α-cristobalite SiO2(101) surface with 4.9 single silanol groups per nm², O atom (in C6H20HfN3O3Sn; bonded to H and Sn; accepting an H bond from O) of the adsorbed product of the step Sn-O-H* + Hf(NMe2)4 → Sn-O-Hf(NMe2)3* + HNMe2 (earlier: SnCl4 binds at O-H and loses Cl as HCl, then H2O replaces the grafted group's Cl with OH, releasing HCl (three times)), surface coverage 0.61 nm⁻² by r²SCAN on r²SCAN+rVV10 geometries (remark: the product may have lower forms) => Bader charge of O (ground state) -1.27 e, Bader charge of O (with the core hole, counting its charge) -0.78 e, adsorbate's gain of Bader electrons with the core hole (which overstates the charge transfer) 0.15